Simulation summary

Within scalar-relativistic LDA, an isolated pair of neutral B and Nb atoms (lowest electronic state found, spin-unrestricted) (remark: unlike r2SCAN's) is found to have a twice the total spin projection (2S_z) at 0.7 Å of 2, a twice the total spin projection (2S_z) at 0.8 Å of 2, a twice the total spin projection (2S_z) at 0.9 Å of 2, a twice the total spin projection (2S_z) at 1.3 Å of 0.00, a twice the total spin projection (2S_z) at 1.4 Å of 0.00 and a twice the total spin projection (2S_z) at 1.5 Å of 0.00.